{"compound": "NpNbO4", "space_group": "C2/c", "method": "r2SCAN", "ΔE to next VB (same spin) [eV]": 0.00}